Computed values

Calculations on Cu4Ni5Co in No. 123 with DFT-LDA yield a N(E) within ~0.4 eV of E_F of 1.329 states/eV per atom, a spin polarization ratio near the Fermi energy of -18.62 % and a highest spin magnetic moment among all atomic sites of 1.546 Bohr magnetons. Calculations on a nitrogen-for-carbon substitution in ZnAuTi4C2 in No. 187 (1 out of 8) with BEEF-vdW yield a N(E) within ~0.4 eV of E_F of 0.715 states/eV per atom.